{"formula": "monoclinic Ag1 Al4 Cu1 Ni1", "sg": "Pm, #6", "xc": "r2SCAN", "remark": "doubtful: it includes the strain energy of another functional's geometry", "formation energy [eV per atom]": -0.13}
{"formula": "triclinic Pb1 S5 Se1 Sn5", "sg": "P1, #1", "xc": "r2SCAN", "remark": "doubtful: it relaxed to a cell whose proportions differ from the given one's by over 8%", "formation energy [eV per atom]": -0.45}
{"formula": "ZrPtSi", "sg": "P-62m", "xc": "PBEsol", "formation energy [eV per atom]": -1.18}
{"formula": "monoclinic Cd1 Cu2 Se1 Sn1 Te3", "sg": "Cm, #8", "xc": "r2SCAN+rVV10", "remark": "doubtful: it includes the strain energy of another functional's geometry", "formation energy [eV per atom]": -0.28}
{"formula": "Rh2Sn", "sg": "Pnma", "xc": "r2SCAN", "formation energy [eV per atom]": -0.37}
{"formula": "trigonal Bi1 Ni1 Te1", "sg": "P3m1, #156", "xc": "PBEsol", "formation energy [eV per atom]": -0.19}
{"formula": "Al2C", "sg": "P-3m1", "xc": "PBEsol", "formation energy [eV per atom]": -0.02}
{"formula": "tetragonal Fe4 Pd1 Pt5", "sg": "P4/mmm, #123", "xc": "MS-B86bl", "remark": "doubtful: it includes the strain energy of another functional's geometry", "formation energy [eV per atom]": -0.28}
{"formula": "monoclinic Al1 Ca2 Ge1 P1", "sg": "P2_1/m, #11", "xc": "LDA", "remark": "doubtful: it includes the strain energy of another functional's geometry", "formation energy [eV per atom]": -0.80}
{"formula": "monoclinic Ag2 Cu1 In4", "sg": "C2/m, #12", "xc": "r2SCAN+rVV10+SOC", "remark": "doubtful: it includes the strain energy of another functional's geometry", "formation energy [eV per atom]": -0.03}
{"formula": "monoclinic Cd1 Hg1 Se2", "sg": "Cm, #8", "xc": "WC", "formation energy [eV per atom]": -0.38}
{"formula": "monoclinic H1 K1 O1", "sg": "P2_1/c, #14", "xc": "LDA", "remark": "doubtful: it includes the strain energy of another functional's geometry", "formation energy [eV per atom]": -1.59, "experiment": "H1 K1 O1 (P21/m): formation enthalpy = -425.85 kJ/mol (298 K)"}
{"formula": "Sr5V4O15", "sg": "P-3m1", "xc": "HSE06", "remark": "doubtful: two programs disagree under PBEsol", "formation energy [eV per atom]": -2.81}
{"formula": "tetragonal Br1 Cl6 Cu1 K2", "sg": "I4/mmm, #139", "xc": "PBEsol", "formation energy [eV per atom]": -1.02}
{"formula": "NbMo2Pt", "sg": "Ama2", "xc": "HSE06", "remark": "doubtful: it includes the strain energy of another functional's geometry", "formation energy [eV per atom]": -0.23}
{"formula": "monoclinic Hf1 In2 Se3", "sg": "P2_1/m, #11", "xc": "rVV10", "formation energy [eV per atom]": -0.81}
{"formula": "tetragonal Ag1 Cu5 Zn4", "sg": "P4/mmm, #123", "xc": "HSE06", "remark": "doubtful: it includes the strain energy of another functional's geometry", "formation energy [eV per atom]": -0.07}
{"formula": "tetragonal Mo5 Nb1 Ta4", "sg": "P4/mmm, #123", "xc": "HSE06", "remark": "doubtful: it includes the strain energy of another functional's geometry", "formation energy [eV per atom]": -0.19}
{"formula": "Mg2VO4", "sg": "Fd-3m", "xc": "r2SCAN", "formation energy [eV per atom]": -2.86}
{"formula": "triclinic Cs3 Hg4 Rb1", "sg": "P1, #1", "xc": "r2SCAN", "formation energy [eV per atom]": -0.25}
{"formula": "Ba2AgSbO6", "sg": "I4/m", "xc": "LDA", "remark": "doubtful: it includes the strain energy of another functional's geometry", "formation energy [eV per atom]": -2.10}
{"formula": "monoclinic As1 Ba2 Bi1 Zn1", "sg": "P2_1/m, #11", "xc": "SevenNet-0 (machine-learned potential)", "formation energy [eV per atom]": -0.89}
{"formula": "tetragonal Bi1 Ga1 Hf2 Ni2", "sg": "I-42d, #122", "xc": "r2SCAN+rVV10", "formation energy [eV per atom]": -0.55}
{"formula": "rhombohedral La3 Ni14 Y1", "sg": "R3m, #160", "xc": "MACE-MPA-0 (machine-learned potential)", "formation energy [eV per atom]": -0.33}
{"formula": "ZrNi4P2", "sg": "P42/mnm", "xc": "r2SCAN", "formation energy [eV per atom]": -0.85}
{"formula": "SrCaCoMoO6", "sg": "I-4", "xc": "r2SCAN+rVV10", "remark": "doubtful: it includes the strain energy of another functional's geometry", "formation energy [eV per atom]": -2.59}
{"formula": "Be2H3BO5", "sg": "P1", "case": "sheet, 1 layer", "xc": "MACE-MPA-0+D3(BJ) (machine-learned potential)", "formation energy [eV per atom]": -1.99}
{"formula": "Zr3Ir2PdAl3", "sg": "P-62m", "xc": "r2SCAN", "formation energy [eV per atom]": -0.98}
{"formula": "orthorhombic Hf5 Mg1 Ni6", "sg": "Immm, #71", "xc": "r2SCAN", "formation energy [eV per atom]": -0.41}
{"formula": "tetragonal Al1 Cu2 Ta1", "sg": "P4mm, #99", "xc": "SevenNet-l3i5 (machine-learned potential)", "formation energy [eV per atom]": -0.11}
{"formula": "monoclinic K2 Pb1 S1 Se1", "sg": "P2_1/m, #11", "xc": "PET-OMat-S (machine-learned potential)", "formation energy [eV per atom]": -0.90}
{"formula": "LaAuZn2Si", "sg": "Imm2", "xc": "WC", "remark": "doubtful: it includes the strain energy of another functional's geometry", "formation energy [eV per atom]": -0.55}